Calculated properties

| Crystal | Symmetry | System | measured | Method | Remark | Result |
|---|---|---|---|---|---|---|
| gaspéite (NiCO3) | - | spins alternating (10-10) planes | NiCO3 (R-3c): density 4.3886 g/cm³ (X-ray density) | DFT-r2SCAN | - | mass density 4.420 g/cm^3; ⟨dNN⟩ 1.444 angstrom |
| monoclinic Nb3Co3SnGeSi2 | #6 | +2% uniaxial strain along [100] | - | r2SCAN+rVV10 | doubtful: the cells may differ in a second way, such as a distortion that only some of them made, so their differences needn't come from the stated change | density of electronic states g(E) within roughly 0.2 eV on either side of the Fermi level 0.794 states/eV per atom |
| orthorhombic ordered Sn0.125Si0.375Ge0.5 | #38 | +2.4% biaxial strain in the (001) plane | - | TASK | - | calculated lowest direct bandgap 0.578 eV |
| cubic BaCaZr2O6 | #225 | - | - | MACE-MPA-0+D3(BJ) (machine-learned potential) | - | frequency of the lowest Γ-point optical mode (negative values denote imaginary frequencies) -193.5 cm-1 |
| rhombohedral CuZn4O5 | #160 | - | - | DFT-PBEsol | - | mass density 5.748 g/cm^3; ⟨dNN⟩ 1.960 angstrom; a 3.214 angstrom; unit-cell edge length c 39.25 angstrom; average Cu-site bond length (4 nearest neighbors) 1.956 angstrom |
| ZnBi2Te4 | - | 2D sheet, +2.4% biaxial strain in its plane | - | revPBE | - | ionization energy 5.21 eV |
| cubic Rh2Sb | #225 | - | - | vdW-DF-cx | - | bulk modulus B 163 GPa |
| rhombohedral ordered CdSe0.5Te0.5 | #160 | on the lattice of Hg2SeTe | - | PET-OMat-S (machine-learned potential) | - | polycrystalline shear modulus in the Voigt-Reuss-Hill approximation 13.91 GPa; VRH Young's modulus 36.69 GPa; elastic modulus C11 55.97 GPa; elastic modulus C12 23.97 GPa; elastic modulus C13 20.78 GPa; elastic modulus C33 61.01 GPa |
| Ru3Co6Ag5 | P3m1 | - | - | DFT-PBEsol | - | density of electronic states g(E) within roughly 0.4 eV on either side of the Fermi level 0.994 states/eV per atom; spin polarization P close to the Fermi level -24.55 %; largest local magnetic moment (spin contribution) 1.667 μB |
| chalcopyrite MgSiN2 | I-42d | at 7.5 GPa | - | DFT-PBE | - | mean atomic volume 10.4 Å³ per atom |
| Li2PbGeSe4 | I-4 | - | - | RPBE | - | formation energy from the elements -0.70 eV atom⁻¹ |
| CoPdGe2 | P21 | - | - | DFT (LDA) | - | formation energy from the elements -0.25 eV atom⁻¹ |
| hexagonal FeSe | #194 | on the lattice of MnSe | - | DFT (LDA) | - | net magnetic moment μ 0.00 μB/atom |
| tetragonal CuGaSeTe | #107 | - | - | rev-vdW-DF2 | - | mean atomic volume 20.5 Å³ per atom |
| hexagonal ordered Ta0.25Nb0.75N | #187 | +1.5% biaxial strain in the (0001) plane, other dimensions held | - | DFT-PBE | - | calculated electronic band gap 0.00 eV |
| trigonal FeBr2 | #164 | on the lattice of FeCl2 | - | rev-vdW-DF2 | - | ⟨dNN⟩ 2.528 angstrom; average Br-site bond length (3 nearest neighbors) 2.528 angstrom |